Computed values

According to r2SCAN+U, cupric hydrogen phosphate (CuHPO₄) [No. 148] has a field gradient Vzz (Cu) of -17.1 ×10²¹ V/m², a field gradient's asymmetry (Cu) of 0.05, a quadrupole coupling size (Cu) of 91.0 MHz, a highest NQR line (Cu) of 45.5 MHz, a field gradient Vzz (H) of 3.25 ×10²¹ V/m² and a field gradient's asymmetry (H) of 0.12.

According to r2SCAN+rVV10, La₃As₂S [No. 71] has a bulk modulus of 76 GPa.

According to r²SCAN, Fe₃Rh₂ [No. 139] has a states at the Fermi level of 0.71 per eV per atom.

At the r2SCAN+rVV10 level, C₁₂H₁₇NOZn [No. 2] shows an elastic constant (C45) of 2.0 GPa, an elastic constant (C46) of -0.1 GPa and an elastic constant (C56) of -0.1 GPa.

According to r²SCAN, RbPbRhF₆ [No. 74] has an electron mass (along a) of 0.80 m_e.

At the r2SCAN+rVV10 level, C₁₁H₁₂O₅ [No. 2] shows an electron mass (at 2° from the normal to the bc plane) of 5.1 m_e, an electron mass (at 7° from [01−1]) of 16 m_e and an electron mass (at 28° from [011]) of 22 m_e.

According to HSE06, Er₂Te₄O₁₁ [No. 15] (remark: 4f levels left out) has a calculated least direct gap of 4.71 eV, a calculated band gap with spin-orbit coupling of 4.59 eV and a calculated least direct gap with spin-orbit coupling of 4.68 eV.

At the HSE06 level, Na₂Ni₅O₁₀ [No. 2] shows a sizes of the largest moments within atomic spheres (Ni) of 1.69 μB.